Sn$_{2}$GeSi (P2$_{1}$/m, #11); r²SCAN; formation enthalpy 0.03 eV/atom
InPa$_{2}$S$_{6}$ (P$\bar{3}$, #147); r²SCAN+rVV10; magnetic moment 0.00 Bohr magnetons per atom
Cu$_{2}$CdO$_{4}$ (Fd$\bar{3}$m, #227); r²SCAN+U; crystal density 6.40 g/cc; E$_{hull}$ (compound itself excluded from the hull) 83 meV atom⁻¹
GdBiO3 (P21/m); r²SCAN; bulk elastic modulus 95 GPa